Calculations on the point defect Na_i in ceria (cerium(IV) oxide) (Fm-3m) with r2SCAN meta-GGA yield a sodium Bader net charge at a total defect charge of +1 of 0.84 e.
Calculations on Cl substituting for Al at the metastable form of the coincidence interface of NiAl(110) with N-terminated wurtzite AlN(000-1) (most stable site, solute coverage 1 atom per 0.93 nm², 8:11 coincidence cell, 12.4° rotation, AlN strained 3.7% and -2.7%) with r2SCAN meta-GGA (remark: an idealized interface, with no sites tried inside the AlN; the clean interface may be only metastable) yield a shortest Cl-Ni distance from the solute of 2.26 Å, a shortest Cl-Al distance from the solute of 2.75 Å, a shortest Cl-N distance from the solute of 3.01 Å, a Q_Bader(Cl solute) of -0.67 e and an atomic volume of the Cl solute (Voronoi) of 17.0 Å3.
With a collision-limit estimate on ωB97M-V//PBE0-D3(BJ), we obtain for the gas-phase reaction ZnMeI → ZnMe + I (remark: not checked against measurements) an upper-limit estimate of log10(k_∞ / s⁻¹) at T = 200 °C of -19.7, an upper-limit estimate of log10(k_∞ / s⁻¹) at T = 300 °C of -13.4 and an upper-limit estimate of log10(k_∞ / s⁻¹) at T = 400 °C of -9.0.
Calculations on an O atom (bonded to 2 In and 1 Ga; to 3 In and 1 Ga without the defect; 3.89 Å from the defect) at interstitial H (charge +1; as a hydroxyl; nearest metals In at 2.5 Å, In at 2.7 Å, In at 2.7 Å, In at 2.7 Å and Zn at 2.7 Å) in amorphous phase of In-Ga-Zn-O with 2:2:1 cation stoichiometry with HSE06 on r2SCAN geometries (remark: such values missed their lab check; a learned potential made the glass; includes a lasting rearrangement of the glass) yield a ¹⁷O quadrupole coupling C_Q (eQV_zz/h) of 4.58 MHz.
With rev-vdW-DF2, we obtain for the decomposition of surface-bound NH2 to surface-bound NH and hydrogen adatom on Cu(111) a r(N···H) of the scissile bond in the transition structure of 1.62 Å, an imaginary frequency of the transition state (magnitude, rigid slab) of 1061 cm⁻¹, a net Bader charge on the adsorbate in the activated complex of -0.68 e and a change in forward activation energy on including zero-point energy of -0.20 eV.
Calculations on tetrakis(dimethylamido)hafnium adsorbed on a full inhibitor layer of benzotriazole (bound by benzotriazole + NH2* → C6H4N3* + NH3; 3.4 per nm²), less one molecule per cell, on amorphous Si3N4 with surface densities of 4.3 NH2 and 4.3 NH per nm² (lateral cell area: 1.16 nm²) with ωB97M-V//r2SCAN+rVV10 (remark: not checked against measurements; one patch of a glass that a learned potential made; the slab has a lower form) yield a molecular ΔE_ads (negative for binding) of -1.25 eV.
With r2SCAN meta-GGA, we obtain for the point defect Co_Ge in diamond-cubic germanium a d_NN(Co–Ge) at q = 0 of 2.29 Å, an off-centre displacement of the Co atom at charge 0 of 0.03 Å, a d_NN(Co–Ge) at q = -1 of 2.29 Å and an off-centre displacement of the Co atom at charge -1 of 0.06 Å.
With B2GP-PLYP-D3(BJ)//ωB97X-D3(BJ), we obtain for Cl⁻ production by DEA to gas-phase TiClBr2 with TiBr2 as the neutral fragment (remark: not checked against measurements) a thermodynamic energy threshold E_thr at 0 K of 0.93 eV.
Calculations on gaseous Co(NO) (name: nitrosylcobalt) with ωB97M-V//ωB97X-D3(BJ) (remark: a ground state's spin is unsure; spin-contaminated; lacks the spin-orbit correction; a species has a lower electronic state than the one used) yield an anion energy change on optimisation from the neutral molecule's geometry of -0.62 eV.
With a collision-limit estimate on ωB97M-V//PBE0-D3(BJ), we obtain for the gas-phase reaction AlCl2(acac) → AlCl2 + acac (acac: acetylacetonato) (remark: not checked against measurements) an upper-limit estimate of log10(k_∞ / s⁻¹) at T = 200 °C of -44.1, an upper-limit estimate of log10(k_∞ / s⁻¹) at T = 300 °C of -32.7 and an upper-limit estimate of log10(k_∞ / s⁻¹) at T = 400 °C of -24.7.
With transition-state theory on ωB97M-V//r2SCAN+rVV10, we obtain for the reaction O-H* + Hf(NEtMe)4 → O-Hf(NEtMe)3* + HNEtMe (first ligand exchange) on monoclinic ZrO2(-111) ALD starting surface with 4.5 bridging hydroxyls (OH) per nm² (1.33 nm² slab cell) (remark: r2SCAN+rVV10 missed its lab check on barriers; crowded by its periodic images) a log k (base 10, s⁻¹) referenced to the adsorbed state, T = 100 °C of 9.3, a log k (base 10, s⁻¹) referenced to the adsorbed state, T = 200 °C of 10.0, a log k (base 10, s⁻¹) referenced to the adsorbed state, T = 300 °C of 10.5 and a log k (base 10, s⁻¹) referenced to the adsorbed state, T = 400 °C of 10.9.
Calculations on hcp calcium metal (P63/mmc) ((10-11) single crystal, in-plane transport perpendicular to [-12-10], fully diffuse surface scattering (p = 0)) with r2SCAN + a Boltzmann size-effect model (remark: not checked against measurements) yield a resistivity of a 5 nm wide square wire at 295 K of 37.0 μΩ·cm, a resistivity of a 10 nm wide square wire at 295 K of 22.3 μΩ·cm and a resistivity of a 20 nm wide square wire at 295 K of 14.7 μΩ·cm.
With r2SCAN meta-GGA, we obtain for interstitial O in TaN (P-62m) (most stable site, O next to 4 Ta and 6 N) an O vibrational energy ħω (lowest of three modes, frozen host lattice) of 82 meV, a ħω_2 of O in the frozen host (ω_1 ≤ ω_2 ≤ ω_3) of 83 meV and a highest O vibrational frequency ħω in the rigid-lattice approximation of 85 meV.
With ωB97M-V/C-PCM//B3LYP-D4, we obtain for the aqueous cleavage of the Si-H bond of Si(SiH3)(PH2)(OH)-H (a cluster model of silicon with phosphorus) by F⁻ (explicit solvation by 3 further H2O, 1 mol dm⁻³ etchant, by an associative mechanism) (remark: this method missed its lab check; no saddle was found, so a constrained structure stands in for it) a ΔG_TS2 relative to the free reactants (Si-H breaking, T = 25 °C) of 74.1 kJ/mol.
Calculations on h-BN-like bulk Al0.67Sc0.33N (layers kept flat) with 2.08% cation-site Be and 2.08% anion-site O substitution (unstressed, disorder represented by a single Al31Sc16BeN47O quasirandom cell) with r2SCAN meta-GGA (remark: not checked against measurements) yield an E − E_wz of 92.6 meV per formula unit.
Calculations on BaAu2 (P6/mmm) (r2SCAN-relaxed structure) with LAK + Boltzmann transport with a constant relaxation time (remark: the same calculation in r2SCAN missed its lab check on Hall coefficients for a constant mean free path) yield an ordinary Hall coefficient for B ∥ a and ω_cτ ≪ 1 at 295 K (R_H < 0 for electrons) of -5.30 ×10⁻¹⁰ m³/C, a R_H (ordinary, B → 0, B ∥ c, T = 295 K, negative if electron-like) of -0.835 ×10⁻¹⁰ m³/C and an orientationally averaged weak-field ordinary Hall coefficient at 295 K of -3.81 ×10⁻¹⁰ m³/C.
With B2GP-PLYP-D3(BJ)//ωB97X-D3(BJ), we obtain for the gas-phase dissociative ionization e⁻ + AlCl2(SMe) → AlCl2⁺ + SMe + 2 e⁻ (remark: not checked against measurements) a thermodynamic energy threshold E_thr at 0 K of 11.56 eV.
Calculations on Pd13Tl9 (P-3m1) (r2SCAN structure) with LAK yield a specific Sharvin conductance, (0001) plane of 0.284 ×10¹⁵ S/m², a specific Sharvin conductance, (10-10) plane of 0.271 ×10¹⁵ S/m², a specific Sharvin conductance, (11-20) plane of 0.268 ×10¹⁵ S/m² and a specific Sharvin conductance, (10-11) plane of 0.285 ×10¹⁵ S/m².
With r2SCAN+rVV10, we obtain for the reaction SiCl2(g) → SiCl2* (addition to dangling bonds; the Si atom bridges the two sites) at two neighbouring top atoms (bare C and bare C) on otherwise H-covered (000-1) surface of 4H-SiC (0.98 nm² slab cell) (remark: this method missed its lab check on barriers; a spin crossing wasn't calculated; no saddle was found) an E_a (relative to the path's starting point) of 0.00 eV.
Calculations on Sc3RhC4 (C2/m) (at the r2SCAN equilibrium geometry, lattice constants ordered c < a < b) with PBEsol + Boltzmann transport with a constant mean free path (remark: not checked against measurements) yield an orbital magnetoresistance with the field perpendicular to the current (three-axis average, field × mean free path = 100 T nm) of 4.0 %, an orbital magnetoresistance with the field perpendicular to the current (three-axis average, field × mean free path = 1000 T nm) of 81 %, a relative resistivity change from orbital motion in a longitudinal magnetic field, averaged over three axes at Bℓ = 100 T nm of 1.5 % and a relative resistivity change from orbital motion in a longitudinal magnetic field, averaged over three axes at Bℓ = 1000 T nm of 19 %.
With transition-state theory on RPBE//r2SCAN+rVV10, we obtain for the etch step (*Si)2(*SiH)Si(OH) + HCl(g) → (*Si)(*SiH)SiCl(OH) + *SiH (HCl breaking the Si-Si back bond) on (2×1)-reconstructed Si(100) with OH/H-capped dimers (one of each per dimer), every OH on the same side of the row (lateral cell area of 1.18 nm²) (remark: r2SCAN+rVV10 missed its lab check on barriers; a lower path may exist) a log10 of the rate of passing over the activation barrier in s⁻¹ per available site, gas reactant at 1 Torr, 25 °C of -35.8, a log10 of the rate of passing over the activation barrier in s⁻¹ per available site, gas reactant at 1 Torr, 250 °C of -19.2 and a log10 of the rate of passing over the activation barrier in s⁻¹ per available site, gas reactant at 1 Torr, 600 °C of -10.2.
With PBEsol + Boltzmann transport, we obtain for In (I4/mmm) an electrical resistivity due to phonon scattering at 373 K, current along a of 8.91 μΩ·cm, a phonon-limited electrical resistivity along c at 373 K of 8.99 μΩ·cm and a ρ_ph,avg at 373 K (average over directions) of 8.94 μΩ·cm.
With r2SCAN meta-GGA, we obtain for a Zn atom (bonded to 4 O; 3.60 Å from the defect) at an O vacancy holding two H (charge 0; as two H on metals; the missing O was bonded to 4 In; nearest metals In at 2.3 Å, In at 2.6 Å, In at 2.6 Å, In at 2.8 Å and Zn at 3.0 Å) in amorphous In-Zn oxide (In:Zn = 1:2) (remark: such values missed their lab check; a learned potential made the glass) a QCC C_Q for Zn-67 of 33.4 MHz and an asymmetry parameter η of the electric field gradient tensor of 0.57.
Calculations on Al on Ti's site in anatase TiO2 (I41/amd) (charge -1, atom: O with 2 Ti at 1.90 Å and 1 Al at 1.92 Å, 1.9 Å from the defect) with r2SCAN ΔSCF (remark: such values missed their lab check) yield an E_B(O 1s) − E_B(O 1s, perfect crystal) of -0.12 eV, an initial-state contribution to the O 1s core-level shift relative to the perfect crystal of -0.37 eV and a final-state contribution to the O 1s core-level shift relative to the perfect crystal of 0.25 eV.
Calculations on thermal ALD of RuSi on Ru/Si-terminated CsCl-type RuSi(110) from Ru(dmbd)(CO)3, then SiH3Cl (doses: 10 Pa for 2 s then 100 Pa for 10 s, with 5 s purges, dmbd: 2,3-dimethylbutadiene) with a mean-field microkinetic model on optB88-vdW//rev-vdW-DF2 (worse than guessing on published processes) (remark: this model missed its lab check; growth from the precursor alone may be false; the model has no sink for the precursor's carbon, so any that stays limits growth; some by-products' volatility is assumed; saturation is unsure, as dense layers rebuild the surface; no growth of RuSi, with solid SiC favoured; that may be false, as this functional puts deposition too far uphill) yield a net Ru atom uptake per ALD cycle at 300 °C of 0.00 atoms/nm², a net Si atom uptake per ALD cycle at 300 °C of 0.00 atoms/nm², a net Ru atom uptake per ALD cycle at 400 °C of 0.00 atoms/nm² and a net Si atom uptake per ALD cycle at 400 °C of 0.00 atoms/nm².
With rev-vdW-DF2, we obtain for Si2 adsorbed on Mo(110) a net charge of the adsorbed species by Bader analysis of -0.53 e, a ΔΦ_ads at an area of 1.12 nm² per adsorbate of 0.07 eV and a maximum harmonic vibrational wavenumber of the adsorbate of 318 cm⁻¹.
Calculations on the reaction Al-O + H2O → Al-OH + H-O of one molecule with one Al-O bond in Al3O3N glass (one representative 1.84 Å bond, attacked Al coordinated by 3 O and 1 N, leaving O by 3 Al at 112° and 141° to that bond) with r2SCAN+rVV10 (remark: a learned potential made the glass; other bonds change too; the molecule falls apart with no barrier) yield a zero-point vibrational energy correction to the reaction energy (isolated molecule and bare glass as reactants) of 0.16 eV.
Calculations on monoclinic β-Ga2O3 (C2/m) with 8.33% of the Ga atoms replaced by Ti (3.2×10²¹ cm⁻³) (periodically repeated neutral dopants, site with 6 O neighbors, r2SCAN lattice constants of the pristine host, no SOC) with TASK on r2SCAN geometries (remark: not checked against measurements) yield a calculated mean energy of the majority-spin in-gap impurity band above the valence band maximum of 3.88 eV, a calculated lower edge of the majority-spin in-gap impurity band relative to the VBM of 3.79 eV, a calculated highest energy of the dopant-induced gap band in the majority spin channel with respect to the VBM of 3.95 eV, a fractional occupancy f of the majority-spin impurity band within the gap of 100 %, a Ti contribution to the majority-spin impurity band in the band gap of 89 % and a degree of localisation of the majority-spin in-gap impurity band on the atoms neighbouring Ti of 5 %.
Calculations on the gas-phase dissociative electron attachment e⁻ + AsFBr → AsBr + F⁻ with ωB97M-V//ωB97X-D3(BJ) (remark: not checked against measurements) yield a thermodynamic energy threshold E_thr at 0 K of 1.00 eV.
With a mean-field microkinetic model on RPBE//rev-vdW-DF2 (worse than guessing on published processes), we obtain for thermal ALD of NbSi2 on Si-terminated NbSi2(10-12) from Nb(CH3)3Cl2, then SiH4 (doses: 10 Pa for 2 s then 100 Pa for 10 s, with 5 s purges) (remark: this model missed its lab check; the model has no sink for the precursor's carbon, so any that stays limits growth; some by-products' volatility is assumed; saturation is unsure, as dense layers rebuild the surface; no growth of NbSi2; that may be false, as this functional puts deposition too far uphill) a net Nb atom uptake per ALD cycle at 100 °C of 0.00 atoms/nm², a net Si atom uptake per ALD cycle at 100 °C of 0.00 atoms/nm², a net Nb atom uptake per ALD cycle at 200 °C of 0.00 atoms/nm², a net Si atom uptake per ALD cycle at 200 °C of 0.00 atoms/nm², a net Nb atom uptake per ALD cycle at 300 °C of 0.00 atoms/nm² and a net Si atom uptake per ALD cycle at 300 °C of 0.00 atoms/nm².
With BEEF-vdW on rescaled rev-vdW-DF2 geometries, we obtain for Ta in place of one Si atom 0.6 Å below the Ni-terminated δ-Ni2Si(100) surface (axes b < a < c) (remark: the same calculation in rev-vdW-DF2 missed its lab check on pure metals; reference state: metastable, as a structure with a displaced host atom lies lower) an E_segr from a like site at 3.5 Å depth to this site (negative if exothermic) of 0.02 eV.
Calculations on an In atom (bonded to 6 O; 3.28 Å from the defect) at interstitial H (charge -1; as H on metal; nearest metals Ga at 1.5 Å, Ga at 2.6 Å, Ga at 2.9 Å, In at 2.9 Å and In at 3.3 Å) in a-InGaO (In:Ga = 2:1) with r2SCAN meta-GGA (remark: such values missed their lab check, which had only other elements; a learned potential made the glass; usually not the lowest form at this charge; includes a lasting rearrangement of the glass) yield a ¹¹⁵In C_Q of 116 MHz and an asymmetry parameter η of the electric field gradient tensor of 0.61.